{"formula": "gaseous Cr(PF3)3", "case": "name: tris(trifluorophosphine)chromium", "xc": "ωB97X-D3(BJ)", "remark": "a ground state's spin is unsure", "minimum Cr–P distance between central atom and ligand [angstrom]": 2.243, "longest centre–ligand distance r_max(Cr–P) [angstrom]": 2.295, "narrowest P–Cr–P angle [°]": 96, "largest ∠P–Cr–P [°]": 165}
{"formula": "LaRhSi", "sg": "P213", "case": "r2SCAN structure", "xc": "DFT (r2SCAN)", "product of bulk resistivity and electron mean free path, ρ₀λ, for constant mean free path [×10⁻¹⁶ Ω m²]": 37.8}
{"formula": "uncovered W(110) surface", "case": "reaction MoCl4* → MoCl3* + Cl* (further dissociation; following MoCl5 → MoCl4* + Cl*; the grafted Mo is bonded to four W of the surface), 1.13 nm² cell", "xc": "rev-vdW-DF2//r2SCAN+rVV10", "remark": "not checked against measurements; a structure isn't fully relaxed", "reaction energy (negative = exothermic) [eV]": 0.05}
{"formula": "ligand-exchange equilibrium [TeO(OH)5]⁻ + C2H5NO2 ⇌ [TeO(C2H4NO2)(OH)4]⁻ + H2O in water", "case": "ligand, in any protonation state: glycinate", "xc": "r2SCAN-D4/SMD//B3LYP-D4 with no outer waters", "remark": "not checked against measurements, and ωB97M-V/SMD's mean absolute error on binding constants is 8.1 log units", "log10 equilibrium constant (25 °C)": -2.7}
{"formula": "H/O/TiN(111) with a full O layer on the next-layer N sites and an H:O ratio of 1:3, H sitting on O", "case": "reaction O-H* + TiCl4 → O-TiCl3* + HCl, 0.93 nm² cell", "xc": "rev-vdW-DF2//r2SCAN+rVV10", "remark": "r2SCAN+rVV10 missed its lab check on barriers; a structure isn't fully relaxed", "energy barrier with respect to the adsorbed state [eV]": 0.49, "energy of the transition state with respect to the separated reactants [eV]": -0.23}
{"formula": "unsupported 6-cation-layer HfO2 (001) slab cleaved from the tetragonal P42/nmc phase", "case": "indexed on a 3.6 × 3.6 × 5.2 Å cell, with 1 HCl taken up on each face per 25 Å² cell", "xc": "r2SCAN+rVV10", "remark": "not checked against measurements; the film left that phase as it relaxed, and what it became depends on the search; sensitive to the arrangement of H", "average metal–chlorine bond distance for Cl bonded to 2 cations on the side with the higher vacuum level [angstrom]": 2.61, "mean Bader charge q_B of chlorine with 2 cation neighbours at the face where the vacuum level is higher [e]": -0.65, "average metal–oxygen bond distance for O bonded to 2 cations on the side with the higher vacuum level [angstrom]": 1.98, "mean Bader charge q_B of oxygen with 2 cation neighbours at the face where the vacuum level is higher [e]": -1.23, "average metal–oxygen bond distance for O bonded to 3 cations on the side with the higher vacuum level [angstrom]": 2.07, "mean Bader charge q_B of oxygen with 3 cation neighbours at the face where the vacuum level is higher [e]": -1.29}
{"formula": "reaction Ir(MeCp)(cod)* + O* → Ir(cyclo[C(CH2)CHCHCHCH])(cod)* + OH* on Ir(211)", "case": "cod: 1,5-cyclooctadiene", "xc": "harmonic transition-state theory on optB88-vdW//rev-vdW-DF2", "remark": "the same calculation in rev-vdW-DF2 missed its lab check on barriers", "lg(k_f/s⁻¹) at 200 °C, site-normalised, unit coverages": -2.9, "lg(k_f/s⁻¹) at 300 °C, site-normalised, unit coverages": -0.2, "lg(k_f/s⁻¹) at 400 °C, site-normalised, unit coverages": 1.7, "log10 of the reverse reaction rate per site in s⁻¹ at unit coverages and 300 °C": -5.3}
{"formula": "SiO2/GaN structure with polar interfaces", "case": "O atom (bonded to 2 Si at 1.61 to 1.63 Å with an angle of 148°; 1.3 Å into the amorphous SiO2 from the interface at the N face (000-1) of GaN) in a stack", "xc": "r2SCAN ΔSCF on HSE06 geometries", "remark": "atoms' shifts narrowly missed their lab check; one small model of the interface", "oxygen 1s binding energy minus its average over the interior of the amorphous SiO2 layer [eV]": -0.28}